Calculated properties

Crystal, System, Theory, Remark, Result
a-SiO₂ with an OH site density of 4.1 sites/nm², "reaction O-H* + Ru(EtCp)(dmpd) → O-Ru(EtCp)* + Hdmpd (Ru(EtCp)(dmpd) = (2,4-dimethylpentadienyl)(ethylcyclopentadienyl)ruthenium) at a full inhibitor layer of butylphosphonic acid (bound by BuPO3H2 + OH* → PC4H10O3* + H2O; 3.4 per nm²), less one molecule per cell,, surface cell area 1.45 nm²", optB88-vdW//r2SCAN+rVV10, not checked against measurements; one patch of a glass that a learned potential made; the slab has a lower form, reaction energy (from the separated reactants to the adsorbed products) 0.13 eV; reaction energy (from the separated reactants to the separated products) 0.62 eV
the reaction BH2* → BH* + H* on Ni(111), -, optB88-vdW//rev-vdW-DF2, not checked against measurements, reaction energy (each species adsorbed separately) -0.21 eV
"SiHCl₂_ad → SiCl₂_ad + H_ad on RhSi(011) (MnP-type, Si-terminated, axes b < a < c)", -, rev-vdW-DF2, not checked against measurements, reaction energy (each species adsorbed separately) -0.15 eV
*CCN → *C2 + *N on the Al/Ir-terminated IrAl(110) facet, -, RPBE//rev-vdW-DF2, not checked against measurements, reaction energy (each species adsorbed separately) 0.38 eV
reaction Si2H6* → 2 SiH3* on Si-terminated NiSi2(111) precovered with 3.3 acac per nm², "1.54 nm² cell, acac: acetylacetonate", r2SCAN+rVV10//rev-vdW-DF2, not checked against measurements, reaction energy (each species adsorbed separately) -0.82 eV
the reaction SiHN(CH3)2* → N(CH3)2* + SiH* on Si-terminated Mo5Si3(110), -, r2SCAN+rVV10//rev-vdW-DF2, not checked against measurements, reaction energy (each species adsorbed separately) -0.28 eV
a-WO₃ surface (4.1 OH nm⁻²) representing the native oxide of tungsten, "reaction [C2H3O2]* + Ru(tmm)(CO)3 → [C2H3O2]Ru(tmm)(CO)2* + CO (Ru(tmm)(CO)3 = tricarbonyl(trimethylenemethane)ruthenium) at a full inhibitor layer of acetic acid (bound by AcOH + OH* → C2H3O2* + H2O; 3.4 per nm²), surface cell area 1.46 nm²", optB88-vdW//r2SCAN+rVV10, not checked against measurements; one patch of a glass that a learned potential made, reaction energy (from the separated reactants to the adsorbed products) 0.58 eV; reaction energy (from the separated reactants to the separated products) 0.77 eV
surface reaction CH₃CH(C)OH_ads → CH₃CHC_ads + OH_ads over Co(0001), -, r2SCAN+rVV10//rev-vdW-DF2, not checked against measurements, reaction energy (each species adsorbed separately) -1.12 eV
elementary step Al(CH₃CH(CH₂)CH₃)I* → I* + Al(CH₃CH(CH₂)CH₃)* on the Al/Sc termination of Al₃Sc(111), -, r2SCAN+rVV10//rev-vdW-DF2, this method puts whole depositions too far uphill, reaction energy (each species adsorbed separately) -0.13 eV
dissociation of adsorbed CH₃CHCHC into adsorbed CH₃CCHC and H on Ru(10-15), -, optB88-vdW//rev-vdW-DF2, not checked against measurements, reaction energy (each species adsorbed separately) -0.35 eV
the reaction CH3CH2CH2C* → CH3CH2CHC* + H* on Si-terminated C49-TiSi2(021) (axes a < c < b), -, rev-vdW-DF2, not checked against measurements, reaction energy (each species adsorbed separately) 0.28 eV
"otherwise clean Si(001)-2×1, with one P atom in the nearest like top site that isn't bonded to the site", "reaction BH2* → BH* + H* (decomposition of an adsorbed fragment; the group's H moves to a surface Si atom that is three or more bonds from its site, and its B atom bonds to a surface Si atom that is two bonds from its site) at the two atoms of one dimer (Si-BH2 and Si-H), 2.36 nm² cell", rev-vdW-DF2//r2SCAN+rVV10, not checked against measurements; a bare dimer is flat rather than buckled in some state; the surface rearranged as it relaxed, "reaction energy -0.23 eV; reaction energy (to the product, at the best site found) -0.60 eV"
clean (110) facet of Mo, "reaction MoCl5 → MoCl4* + Cl* at a full inhibitor layer of 1,2,4-triazole (bound by triazole → C2H3N3*; 2.6 per nm²), less one molecule per cell,, surface cell area 1.54 nm²", optB88-vdW//r2SCAN+rVV10, not checked against measurements, reaction energy (from the separated reactants to the adsorbed products) -6.70 eV
*SiCl₃N(CH₃)₂ → *SiCl₂N(CH₃)₂ + *Cl on the Co/Si-terminated CoSi₂(110) facet, -, optB88-vdW//rev-vdW-DF2, not checked against measurements, reaction energy (each species adsorbed separately) -0.88 eV
reaction MoI* → Mo* + I* on Mo/N-terminated β-Mo2N(001), -, r2SCAN+rVV10//rev-vdW-DF2, this method puts whole depositions too far uphill, reaction energy (each species adsorbed separately) 0.02 eV
a-Al₂O₃ with an OH site density of 7.2 sites/nm², "reaction O-H* + Hf(NMe2)4 → O-Hf(NMe2)3* + HNMe2 (Hf(NMe2)4 = tetrakis(dimethylamido)hafnium) at a full inhibitor layer of acetylacetone (enol) (bound by Hacac + OH* → C5H7O2* + H2O; 3.6 per nm²), less one molecule per cell,, surface cell area 1.11 nm²", rev-vdW-DF2//r2SCAN+rVV10, not checked against measurements; one patch of a glass that a learned potential made; the slab has a lower form, reaction energy (from the separated reactants to the adsorbed products) 0.70 eV
decomposition of surface-bound SiF₂CH₃ to surface-bound CH₃ and SiF₂ on silicon-terminated TaSi₂(10-12), -, r2SCAN+rVV10//rev-vdW-DF2, not checked against measurements, reaction energy (each species adsorbed separately) 0.12 eV
dissociation of adsorbed WCl₅ into adsorbed WCl₄ and Cl on W(110), -, RPBE//rev-vdW-DF2, this method puts whole depositions too far uphill, reaction energy (each species adsorbed separately) -0.74 eV
a-HfO₂ with an OH site density of 6.7 sites/nm², "reaction OH* + Hhfac → hfac* + H2O (Hhfac = hexafluoroacetylacetone (enol)), surface cell area 1.19 nm²", rev-vdW-DF2//r2SCAN+rVV10, not checked against measurements; one patch of a glass that a learned potential made; other bonds change too, reaction energy (from the separated reactants to the adsorbed products) -1.81 eV; reaction energy (from the separated reactants to the separated products) -0.05 eV; desorption energy of the gaseous product 1.76 eV
the reaction CH3C* → CH3* + C* on Hf/N-terminated HfN(100), -, r2SCAN+rVV10//rev-vdW-DF2, not checked against measurements; the program warned about an electronic state, reaction energy (each species adsorbed separately) -0.41 eV
borophosphosilicate glass with three B and two P to 14 Si (modelled as Si28B6P4O75), "reaction Si-O + NH3 → Si-NH2 + H-O of one molecule with one Si-O bond, at one 1.61 Å bond picked as typical, with the attacked Si bonded to 4 O, and the leaving O to 2 Si at an angle of 139° to the bond", PBE0-D3(BJ) on r2SCAN+rVV10 geometries, the same calculation in r2SCAN+rVV10 missed its lab check on reaction energies; the glass is a bond-switching model; other bonds change too, "reaction energy (from the free gas and the empty glass, negative if favourable) 0.73 eV"
amorphous Ta3N5, "reaction Ta-N + H2O → Ta-OH + H-N of one molecule with one Ta-N bond, at one 1.91 Å bond picked as typical, with the attacked Ta bonded to 4 N, and the leaving N to 3 Ta at angles of 109° and 133° to the bond", rev-vdW-DF2 on r2SCAN+rVV10 geometries, the same calculation in r2SCAN+rVV10 missed its lab check on reaction energies; a learned potential made the glass; other bonds change too; the search is unsure in glasses with a metal; the molecule splits at another bond first; the attacked bond doesn't fully break, "reaction energy (from the free gas and the empty glass, negative if favourable) -1.31 eV"
NbI₅* + SiCl₃* → NbI₄* + SiCl₃I* on NbSi₂(10-12) (Si termination), -, r2SCAN+rVV10//rev-vdW-DF2, this method puts whole depositions too far uphill; the surface itself rearranges, reaction energy (each species adsorbed separately) -0.47 eV
surface reaction C₂H₅(ads) + O(ads) → C₂H₄(ads) + OH(ads) on Ir(111), -, rev-vdW-DF2, not checked against measurements, reaction energy (each species adsorbed separately) -0.06 eV